First-principles data

| Crystal | Symmetry | Functional | Result |
|---|---|---|---|
| La3S4 | I-43d | r2SCAN meta-GGA | G (polycrystalline average) 26.4 GPa; effective isotropic Young modulus Y 71.3 GPa; isotropic transverse contraction ratio 0.349; C11 110 GPa; C12 62.8 GPa; C13 62.8 GPa |
| 3R-CuLaO2 | - | revPBE | formation energy -2.22 eV atom⁻¹ |